{"formula": "C", "sg": "Fd-3m, No. 227", "case": "substitutional Ru dopant (Ru_C), S = 1/2 center, net charge -1, symmetry ~C3v", "xc": "PBEsol on HSE06 geometries", "net spin on all the C atoms [electrons]": 0.77, "net spin on all the Ru atoms [electrons]": 0.24}
{"formula": "aluminum nitride (AlN)", "case": "C incorporated on the N sublattice paired with C incorporated on the N sublattice (C_N–C_N), spin-1/2 center with charge -1, near-Cs symmetry", "xc": "r2SCAN on HSE06 geometries", "net spin on all the Al atoms [electrons]": 0.14, "net spin on all the C atoms [electrons]": 0.73, "net spin on all the N atoms [electrons]": 0.12}
{"formula": "Ni(Me-amd)2 adsorbed on Ni/Si-terminated NiSi(111) precovered with 3.9 I per nm²", "case": "1.54 nm² cell, Me-amd: N,N'-dimethylacetamidinate", "xc": "rev-vdW-DF2", "remark": "the surface itself rearranges; the layer rearranges into a higher form than its reference, and a lower one may exist; an adsorbed state may be short-lived; it may split as it lands", "longest Ni-N bond length within the adsorbate [Å]": 2.30}
{"formula": "amorphous InGaZnO_x (In/Ga/Zn molar ratio 1/4/1)", "case": "O atom (bonded to 2 In and 2 Ga; 3.84 Å from the defect) at interstitial H (charge +1; as a hydroxyl; nearest metals Ga at 2.3 Å, Zn at 2.3 Å, Ga at 2.4 Å, Ga at 2.5 Å and In at 2.8 Å)", "xc": "r2SCAN", "remark": "not checked against measurements; a learned potential made the glass; without the cell's charged background, about 0.2 eV higher per unit of positive charge; with the core hole its sign may differ", "initial-state O 1s binding-energy shift (relative to its element's mean in the defect-free film) [eV]": 0.23, "initial-state O 1s binding-energy shift (relative to the same atom without the defect) [eV]": 0.08}
{"formula": "hydroxylated wurtzite ZnO(0001) surface with 5.6 OH per nm² in bridge sites", "case": "C atom (in C6H18N3Zr; bonded to 3 H and N; one of 6 alike) of the adsorbed product of the step O-H* + Zr(NMe2)4 → O-Zr(NMe2)3* + HNMe2, surface coverage 0.92 nm⁻²", "xc": "HSE06 ΔSCF on r2SCAN+rVV10 geometries", "remark": "not checked against measurements; the slab has an unscreened polarization field; the product may have lower forms", "core-level C 1s binding-energy shift (relative to C bonded to 3 H and N in gaseous Zr(NMe2)4, a mean over 8 such atoms) [eV]": -2.25}
{"formula": "MgZn7Se8", "sg": "F-43m", "case": "Br on Se's site, an ordered alloy, on the 16e site with 3 Zn + 1 Mg neighbours at a mean 2.47 Å, in the growth that favours it most, with chemical potentials relative to the elements of -1.95 eV for Br and -1.7 eV for Se", "xc": "r2SCAN with HSE06 band edges + a hydrogenic model with r2SCAN's band mass", "remark": "not checked against measurements", "formation energy with Fermi level at valence band top (charge 0) [eV]": 1.63}
{"formula": "HfSiO4", "sg": "I4_1/amd, No. 141", "case": "Zn interstitial (Zn_i), at the energy minimum of the migration path", "xc": "PBEsol", "remark": "not checked against measurements", "relaxation volume (charge 0) [Å³]": 12.2}
{"formula": "ordered In₀.₅Al₀.₅P", "sg": "#115", "case": "substitutional erbium impurity at the indium site", "xc": "HSE06", "only stable charge [e]": 0.00}